We ran DFT (PBE) on Ga₃PAs₂ (Cm, #8) (-2.4% uniaxial strain along [001]) and found that its unit-cell parameter a is 14.96 angstrom, its unit cell dimension b is 4.013 angstrom, its c-axis length is 9.316 angstrom, its D_calc is 4.805 g/cc, its average nearest-neighbour interatomic distance is 2.418 angstrom and its shortest Ga–neighbor distance in the first coordination shell is 2.368 angstrom.
When a two-dimensional structure of ordered W₀.₅Mo₀.₅S₂ (+0.5% biaxial strain in its plane) is calculated with GLLB-SC, the hole effective mass mh* harmonically averaged over directions is 2.005 m_e.